[DFT-PBEsol] amorphous NbSi₂ (a-NbSi₂), quenched from the melt (remark: a learned potential made the glass): density of states at the Fermi energy N(E_F) = 0.46 states/(eV atom), energy above the P6222 crystal = 0.394 eV/atom
[DFT-PBEsol] IrSi (space group Pnma), vacancies created by randomly removing Si atoms, concentration 6% on the silicon sublattice, 3.0 per 100 sites overall (remark: a cell changed shape, which a film might not allow): DOS at E_F = 0.24 states/(eV atom)
[r2SCAN on rescaled PBEsol geometries] Pt (space group Fm3̄m), freestanding 4.07 nm thick membrane with (111) surface orientation, made, 18 monolayers: DOS at E_F = 2.01 states/(eV atom)
[LDA on PBEsol geometries] MoSi₂ (space group I4/mmm), vacancies created by randomly removing Si atoms, concentration 9% on the silicon sublattice, 5.8 per 100 sites overall: DOS at E_F = 0.47 states/(eV atom)
[DFT-PBEsol] TaN (space group P6̄m2), vacancies created by randomly removing N atoms, concentration 24% on the nitrogen sublattice, 11.8 per 100 sites overall: DOS at E_F = 0.29 states/(eV atom)
[r2SCAN on PBEsol geometries] TiSi (space group Pnma), vacancies created by randomly removing Ti atoms, concentration 24% on the titanium sublattice, 12.0 per 100 sites overall: DOS at E_F = 0.52 states/(eV atom)
[DFT-PBEsol] IrAl (space group Pm3̄m), vacancies created by randomly removing Ir atoms, concentration 6% on the iridium sublattice, 2.8 per 100 sites overall: DOS at E_F = 0.16 states/(eV atom)
[DFT-PBEsol] Ru (space group P6₃/mmc), randomly distributed C interstitials, 12.0 defects per 100 lattice sites: DOS at E_F = 0.88 states/(eV atom)
[RPBE on rescaled r2SCAN geometries] ZrN (space group Fm-3m), free-standing 0.92 nm thick (100) film, 4 atomic layers: DOS at E_F = 0.435 states/(eV atom)
[RPBE on rescaled r2SCAN geometries] Cu (space group Fm-3m), free-standing 1.07 nm thick (100) film, 6 atomic layers: DOS at E_F = 0.347 states/(eV atom)
[DFT-PBEsol] TaC (space group Fm3̄m), randomly distributed Al_Ta substitutional defects, concentration 6% on the tantalum sublattice, 2.9 per 100 sites overall: DOS at E_F = 0.28 states/(eV atom)
[r2SCAN on PBEsol geometries] PdSi (space group Pnma), randomly distributed Pd_Si substitutional defects, concentration 12% on the silicon sublattice, 6.2 per 100 sites overall (remark: a cell changed shape, which a film might not allow): DOS at E_F = 0.26 states/(eV atom)
[DFT-PBEsol] NiSi2 (space group Fm-3m), randomly placed interstitial C atoms, 12.1 per 100 lattice sites (remark: the lattice partly rebuilt itself on relaxing; a cell changed shape, which a film might not allow): DOS at E_F = 0.26 states/(eV atom)
[PBEsol on rescaled r2SCAN geometries] Ir (space group Fm3̄m), freestanding 1.11 nm thick membrane with (111) surface orientation, made, 5-atomic-layer slab, ordered Cl adsorption on the top side at a coverage of 7.8 × 10¹⁴ atoms/cm²: Fermi-level DOS normalized per conductor atom = 1.13 states/(eV atom)
[DFT-PBEsol] WSi₂ (space group I4/mmm), randomly distributed P_Si substitutional defects, concentration 9% on the silicon sublattice, 5.8 per 100 sites overall: DOS at E_F = 0.18 states/(eV atom)
[LDA on PBEsol geometries] amorphous Rh₆₅B₃₅ (a-Rh₆₅B₃₅), quenched from the melt (remark: not fully relaxed; a learned potential made the glass): density of states at the Fermi energy N(E_F) = 0.82 states/(eV atom)